InGaZnO4 (P2/m), Hg on Ga's site, Ga and Zn ordered in rows, charge 0, spin 1/2, about Cs symmetry, nucleus: O with 1 Hg at 2.09 Å and 3 In at 2.19 to 2.22 Å, 4.27 Å from the atom with the most spin by DD-PBE0 on HSE06 geometries -> ¹⁷O A_iso -32.1 MHz, uniaxial hyperfine constant b of the oxygen-17 nucleus (A∥ = a + 2b) -25.6 MHz, e²qQ/h for ¹⁷O -5.37 MHz, net spin within the atom's Voronoi cell 0.150 electrons
alpha-quartz SiO2 (P3221), Sc on Si's site, charge 0, spin 1/2, about C1 symmetry, nucleus: O with 2 Si at 1.60 to 1.63 Å, 2.52 Å from the atom with the most spin by r2SCAN on HSE06 geometries (remark: HSE06, which gave the structure, may spread the hole too far; in a test radical the isotropic part was over 25% off the all-electron value) -> ¹⁷O A_iso -8.92 MHz, uniaxial hyperfine constant b of the oxygen-17 nucleus (A∥ = a + 2b) -17.3 MHz
α-aluminium oxide (R3̄c), aluminum-site zinc (Zn_Al), charge 0, spin 1/2, about C1 symmetry, nucleus: O with 3 Al at 1.83 to 1.92 Å and 1 Zn at 1.94 Å, 2.71 Å from the atom with the most spin by DD-PBE0 on HSE06 geometries -> ¹⁷O A_iso -10.5 MHz, uniaxial hyperfine constant b of the oxygen-17 nucleus (A∥ = a + 2b) -11.4 MHz, e²qQ/h for ¹⁷O 2.72 MHz, net spin within the atom's Voronoi cell 0.063 electrons
baddeleyite (zirconium oxide), zirconium-site arsenic (As_Zr), charge 0, spin 1/2, about C1 symmetry, nucleus: O with 1 As at 1.79 Å and 2 Zr at 2.14 to 2.16 Å, 1.79 Å from the atom with the most spin by PBEsol on HSE06 geometries (remark: this charge is never the stable one) -> ¹⁷O A_iso -2.41 MHz, uniaxial hyperfine constant b of the oxygen-17 nucleus (A∥ = a + 2b) -7.04 MHz, e²qQ/h for ¹⁷O -4.95 MHz, net spin within the atom's Voronoi cell 0.040 electrons